Computed values

When an In atom (bonded to 5 O at 2.09 to 2.22 Å) in amorphous phase of In-Ga-Zn-O with 10:1:1 cation stoichiometry (melt-quench model no. 1, without defects) is calculated with r2SCAN meta-GGA (remark: such values missed their lab check, which had only other elements; a learned potential made the glass; the sign means little, as η is near 1), the ¹¹⁵In C_Q is 253 MHz and the electric field gradient asymmetry parameter is 0.93.

We ran B3LYP-D4/C-PCM on OH⁻-induced splitting of GeCl₃-OGeH₃ (GeO₂ model cluster) at its Ge–O bond under aqueous conditions (with 3 extra explicit water molecules and 1 M etchant, via an associative route) (remark: this method missed its lab check) and found that its Gibbs free energy rise ΔG (25 °C, between the two barrier-defining points of ωB97M-V) is 44.5 kJ mol⁻¹.